Computed values

Calculations on AcI2Cl (space group Cmcm) with r2SCAN+rVV10 yield a mean Bader basin volume (Ac) of 25.3 Å³, a mean Bader basin volume (I) of 47.4 Å³ and a mean Bader basin volume (Cl) of 34.5 Å³.
Calculations on RbKPdH2 (space group I4mm) with DFT (r2SCAN) yield a mean Bader basin volume (Rb) of 28.9 Å³, a mean Bader basin volume (K) of 23.3 Å³, a mean Bader basin volume (Pd) of 31.6 Å³ and a mean Bader basin volume (H) of 13.5 Å³.
With r2SCAN+rVV10, we obtain for Ca3Pd2Sb4 (space group C2/m) a mean Bader basin volume (Ca) of 14.7 Å³, a mean Bader basin volume (Pd) of 21.4 Å³ and a mean Bader basin volume (Sb) of 34.2 Å³.
Calculations on Rh3Al4 (space group R-3m) with DFT (r2SCAN) yield a mean Bader basin volume (Rh) of 25.5 Å³ and a mean Bader basin volume (Al) of 6.5 Å³.
Calculations on C14H19NO5 (space group P-1) with r2SCAN+rVV10 yield a mean Bader basin volume (C) of 8.4 Å³, a mean Bader basin volume (H) of 6.2 Å³, a mean Bader basin volume (O) of 15.8 Å³ and a mean Bader basin volume (N) of 11.5 Å³.
With r2SCAN+rVV10, we obtain for RbErZnTe3 (space group Cmcm) a mean Bader basin volume (Rb) of 28.9 Å³, a mean Bader basin volume (Er) of 16.7 Å³, a mean Bader basin volume (Zn) of 16.2 Å³ and a mean Bader basin volume (Te) of 46.0 Å³.
With r2SCAN+U, we obtain for CaPuGe2O7 (space group C2) a mean Bader basin volume (Ca) of 12.7 Å³, a mean Bader basin volume (Pu) of 16.9 Å³, a mean Bader basin volume (Ge) of 7.8 Å³ and a mean Bader basin volume (O) of 16.3 Å³.
With DFT (r2SCAN), we obtain for SrCuSn2 (space group Cmcm) a mean Bader basin volume (Sr) of 20.3 Å³, a mean Bader basin volume (Cu) of 18.6 Å³ and a mean Bader basin volume (Sn) of 31.5 Å³.